DFT results

When a Mg dopant on a Mo site in Cr3Si-type SnMo3 (1/24 substitution) is calculated with DFT-PBEsol, the substitution energy is 0.87 eV.
We ran DFT (LDA) on the (110) surface of Mg2Sc3Cu (space group P4/mmm) (4.6 Å film) and found that its density of states within about 0.2 eV of the Fermi level is 1.066 states/eV per atom.